Simulation summary

TASK run on B₂NP (#31) finished: m_h* (harmonic average over directions) = 0.311 m_e
DFT (r2SCAN) run on CdZn4S5 (R3m) finished: m_h* (harmonic average over directions) = 0.591 m_e
DFT-PBEsol run on K₃LuBr₆ (#146) (remark: doubtful) finished: m_h* (harmonic average over directions) = 1.278 m_e
GAM run on Ba₃PtO₄ (#139) (remark: doubtful) finished: m_h* (harmonic average over directions) = 3.030 m_e
DFT (r2SCAN) run on K₃PS₃ (#160) (remark: doubtful) finished: m_h* (harmonic average over directions) = 5.189 m_e
DFT (r2SCAN) run on ZnScAlSe3Te (P1) finished: m_h* (harmonic average over directions) = 0.963 m_e
MS1 run on Cs₃KAu₂AsP (#6) finished: m_h* (harmonic average over directions) = 1.316 m_e
mBEEF run on CsRb₂BiF₆ (#146) (remark: doubtful) finished: m_h* (harmonic average over directions) = 3.306 m_e
DFT (r2SCAN) run on rock-salt sodium bromide (#225), under uniaxial strain of +2% in the [110] direction finished: m_h* (harmonic average over directions) = 1.090 m_e, energy difference ΔE with respect to the unstrained lattice = 0.918 meV per atom, uniaxial stress (tension positive) = 0.629 GPa
DFT (r2SCAN) run on Cu₂SnO₂ (#15) finished: m_h* (harmonic average over directions) = 0.949 m_e
DFT (r2SCAN) run on SnTiO₃ (#11) finished: m_h* (harmonic average over directions) = 1.264 m_e
DFT (r2SCAN) run on RbOsF₆ (#166) (remark: doubtful) finished: m_h* (harmonic average over directions) = 6.671 m_e
DFT-PBEsol run on Cd₂Ge₂AsP₃ (#5) finished: m_h* (harmonic average over directions) = 0.104 m_e, isotropic shear modulus μ (Hill approximation) = 34.85 GPa, polycrystalline Young's modulus (Hill) = 89.68 GPa, highest Γ-point phonon frequency of the simulation cell = 370.2 cm-1, enthalpy of mixing ΔH_mix from the I4̄2d end members CdGeP₂ and CdGeAs₂ = 2.867 meV per atom, ν_VRH = 0.287
AK13 run on NaYBi2O6 (R3) finished: m_h* (harmonic average over directions) = 1.578 m_e
DFT (r2SCAN) run on RbCdSbF6 (P312) (remark: doubtful) finished: m_h* (harmonic average over directions) = 5.713 m_e
vdW-DF2 run on BaSbO₃ (#148) (remark: doubtful) finished: m_h* (harmonic average over directions) = 0.720 m_e